Simulation summary

Q: What does HSE06 on r2SCAN geometries give for an In atom (bonded to 6 O at 2.11 to 2.30 Å) in amorphous In2O3 (defect-free, quenched sample 3) (remark: such values missed their lab check, which had only other elements; a learned potential made the glass; the sign means little, as η is near 1)?
A: The C_Q(¹¹⁵In) is -174 MHz.

Task: estimate the LAK on r2SCAN geometries result for an In atom (bonded to 5 O; 3.82 Å from the defect) at interstitial H (charge -1; as a hydroxyl; nearest metals Zn at 2.4 Å, Ga at 2.5 Å, Ga at 2.6 Å, In at 2.8 Å and Ga at 2.8 Å) in amorphous multicomponent oxide with In, Ga and Zn cations in a mole ratio of 2:1:2 (remark: such values missed their lab check, which had only other elements; a learned potential made the glass; the structure isn't a minimum in HSE06; it may ionize in a larger cell; metals trap two of the electrons, and in HSE06 such forms are almost never as stable as charge +1; includes a lasting rearrangement of the glass).
Answer: C_Q(¹¹⁵In) 103 MHz